Computed values

Cs12S3I5 in P-62m, no. 189
functional: r²SCAN+rVV10
ρ: 3.52 g/cm3
formation energy ΔEcp relative to the most competing phases: 65 meV per atom
crystal binding energy relative to isolated atoms: 2.69 eV atom⁻¹
DOS at the Fermi level: 0.16 per eV per atom